Simulation summary

Calculations on Be on In's site in bixbyite In2O3 in Ia-3 (charge 0, spin 1/2, on the In site with 6 O at a mean 2.19 Å, about C1 symmetry, nucleus: In with 6 O at 2.18 to 2.20 Å, 3.7 Å from the atom with the most spin) with r2SCAN on HSE06 geometries (remark: a lower, rearranged state exists; the isotropic part lacks core polarization) yield an isotropic ¹¹⁵In hyperfine coupling a of -18.5 MHz and an axial ¹¹⁵In hyperfine coupling b (A∥ = a + 2b) of -0.60 MHz.

With ωB97M-V//ωB97X-D3(BJ), we obtain for the prereaction complex for the ligand exchange Nb(CH3)3Cl2(g) + SiH3N(CH3)2(g) → Nb(N(CH3)2)(CH3)2Cl2(g) + SiH3CH3(g) (singlet state) (remark: not checked against measurements) an enthalpy at 298 K relative to the separated reactants of -16.8 kJ/mol.

Calculations on an Al atom (bonded to 4 N at 1.87 to 1.93 Å; 2.0 Å from the defect's centre; 3.1 Å into the Al0.25Ga0.75N from the interface at the N face (000-1) of Al0.25Ga0.75N) at interstitial H (charge +1; 5.1 Å into the Al0.25Ga0.75N from the interface at the N face (000-1) of Al0.25Ga0.75N) in a stack of Si3N4 on the polar faces of Al0.25Ga0.75N with PBEsol ΔSCF on HSE06 geometries (remark: atoms' shifts narrowly missed their lab check; one small model of the interface; the frozen core made Al's shifts 12% off in test molecules) yield a core-level Al 2p binding-energy shift (relative to the mean line inside the Al0.25Ga0.75N without the defect) of 0.54 eV, an initial-state part of the Al 2p shift (relative to the mean line inside the Al0.25Ga0.75N without the defect) of 0.56 eV and a final-state (screening) part of the Al 2p shift (relative to the mean line inside the Al0.25Ga0.75N without the defect) of -0.02 eV.

With binary-encounter-Bethe (BEB) theory on G0W0 levels//ωB97X-D3(BJ), we obtain for gaseous ZrCl2(NMe2)2 (name: dichlorobis(dimethylamido)zirconium) (remark: not checked against measurements) a total electron-impact ionization cross section at 10 eV of 0.283 Å², a total electron-impact ionization cross section at 12 eV of 1.21 Å², a total electron-impact ionization cross section at 15 eV of 4.57 Å², a total electron-impact ionization cross section at 20 eV of 11.0 Å², a total electron-impact ionization cross section at 30 eV of 20.0 Å² and a total electron-impact ionization cross section at 50 eV of 27.1 Å².